With PBEsol + a Boltzmann size-effect model, we obtain for MoPt2 in Immm ((100) top surface, current along [010], single crystal with fully diffuse surfaces) (remark: not checked against measurements; its bulk resistivity comes from a calculation that missed its lab check; the lattice has imaginary phonons at 295 K in one or more functionals) a line resistivity at 295 K (5 nm CD, aspect ratio 1) of 42.1 micro-ohm cm, a line resistivity at 295 K (10 nm CD, aspect ratio 1) of 29.4 micro-ohm cm and a line resistivity at 295 K (20 nm CD, aspect ratio 1) of 23.2 micro-ohm cm.
Calculations on Ni5Al3 in Cmmm (averaged over orientations, single crystal with fully diffuse surfaces, with the a axis shorter than b) with r2SCAN + a Boltzmann size-effect model (remark: not checked against measurements; its bulk resistivity comes from a calculation that missed its lab check) yield a line resistivity at 295 K (5 nm CD, aspect ratio 1) of 40.6 micro-ohm cm, a line resistivity at 295 K (10 nm CD, aspect ratio 1) of 26.9 micro-ohm cm, a line resistivity at 295 K (20 nm CD, aspect ratio 1) of 19.9 micro-ohm cm and a line resistivity at 295 K (50 nm CD, aspect ratio 1) of 15.8 micro-ohm cm.